{"formula": "ordered Mg0.25Zn0.75Te", "sg": "R3m", "xc": "MACE-MPA-0+D3(BJ) (machine-learned potential)", "frequency of the lowest Γ-point optical mode (negative values denote imaginary frequencies) [cm-1]": 29.27}
{"formula": "InGa5AlP7", "sg": "R3m", "case": "in the InGa5AlAs7 lattice", "xc": "PET-MAD-S 1.6 (machine-learned potential)", "frequency of the lowest Γ-point optical mode (negative values denote imaginary frequencies) [cm-1]": 40.02}
{"formula": "TiNiCuAl", "sg": "F-43m", "xc": "MACE-MPA-0 (machine-learned potential)", "frequency of the lowest Γ-point optical mode (negative values denote imaginary frequencies) [cm-1]": 119.3}
{"formula": "Ag2HOCl", "sg": "P4mm", "xc": "rVV10", "frequency of the lowest Γ-point optical mode (negative values denote imaginary frequencies) [cm-1]": 26.66}
{"formula": "Hg3S2Te", "sg": "P63mc", "xc": "DFT (PBEsol)", "frequency of the lowest Γ-point optical mode (negative values denote imaginary frequencies) [cm-1]": 11.73}
{"formula": "LaScS2", "sg": "R-3m", "xc": "DFT (r2SCAN)", "frequency of the lowest Γ-point optical mode (negative values denote imaginary frequencies) [cm-1]": 114.5, "phonon-limited basal-plane resistivity at 300 K [micro-ohm cm]": 22.72, "c-axis resistivity due to electron-phonon scattering at 300 K [micro-ohm cm]": 20.70, "electron-phonon coupling parameter": 0.427, "electronic mean free path at T = 300 K [nm]": 6.181}
{"formula": "Nb2MoAu", "sg": "P4/mmm", "xc": "PET-OMAD-S (machine-learned potential)", "frequency of the lowest Γ-point optical mode (negative values denote imaginary frequencies) [cm-1]": 118.9}
{"formula": "FePd", "sg": "I41/amd", "case": "under biaxial strain of +0.5% in the (001) plane", "xc": "hybrid DFT (HSE06)", "frequency of the lowest Γ-point optical mode (negative values denote imaginary frequencies) [cm-1]": -245.0}